{"formula": "HfFeSi", "sg": "Pnma", "case": "(010) surface, 7.9 Å film", "xc": "DFT (PBEsol)", "remark": "doubtful", "work function [eV]": 4.49}
{"formula": "ordered Sn₀.₅Ge₀.₅S₀.₅Te₀.₅", "sg": "R3m", "case": "neutral point defect Va_Te, 28-atom supercell", "xc": "DFT (PBEsol)", "calculated gap between filled and empty levels [eV]": 0.000}
{"formula": "ordered In₀.₅Ga₀.₅P₀.₅Sb₀.₅(11-20) slab", "sg": "P3m1", "case": "t_film = 4.2 Å", "xc": "DFT (PBEsol)", "surface energy [J/m2]": 0.46}
{"formula": "ordered Cd₀.₇₅Zn₀.₂₅S", "sg": "P3m1", "case": "point defect P_S (site 1 of 4), doped with 25% phosphorus, biaxially strained by -2.4% in the ordered crystal's own (0001) plane", "xc": "DFT-LDA", "lattice constant a [Å]": 3.874, "lattice constant c [Å]": 13.66, "mean distance from the doped site to its 4 nearest neighbours [Å]": 2.454, "change in volume per atom [%]": 1.314}
{"formula": "Ti6GaAl5", "sg": "C2/m", "case": "(001) surface, 11.8 Å film", "xc": "PW91", "work function [eV]": 3.78}
{"formula": "Bi₃GaO₆", "sg": "R3", "xc": "SevenNet-0 (machine-learned potential)", "shear modulus (Hill average) [GPa]": 17.92, "Young's modulus (Hill average) [GPa]": 49.99, "elastic constant C11 [GPa]": 143.7, "elastic constant C12 [GPa]": 112.8, "elastic constant C13 [GPa]": 52.80, "elastic constant C33 [GPa]": 75.25}
{"formula": "Sn₄Hf₃GeN₈", "sg": "Pm", "xc": "DFT (PBE)", "calculated band gap [eV]": 1.28}
{"formula": "In4GaP3As2", "sg": "R3m", "xc": "MACE-MPA-0 (machine-learned potential)", "shear modulus (Hill average) [GPa]": 25.61, "Young's modulus (Hill average) [GPa]": 67.32, "elastic constant C11 [GPa]": 100.6, "elastic constant C12 [GPa]": 42.73, "elastic constant C13 [GPa]": 36.17, "elastic constant C33 [GPa]": 112.0}
{"formula": "OsCoSb₄(110) slab", "sg": "P2/m", "case": "t_film = 8.5 Å", "xc": "DFT (PBE)", "remark": "doubtful: it includes the strain energy of another functional's geometry", "surface energy [J/m2]": 1.05}
{"formula": "Ta₈N₅", "sg": "P4/mmm", "xc": "WC", "density of states within about 0.4 eV of the Fermi level [states/eV per atom]": 0.525}
{"formula": "ordered Hf₀.₅Ti₀.₅GeSi(110) slab", "sg": "F222", "case": "t_film = 6.5 Å", "xc": "DFT (PBEsol)", "work function [eV]": 4.64}
{"formula": "ScInO₃(11-20) slab", "sg": "R3c", "case": "t_film = 10.7 Å", "xc": "vdW-DF-cx", "remark": "doubtful: it includes the strain energy of another functional's geometry", "surface energy [J/m2]": 1.53}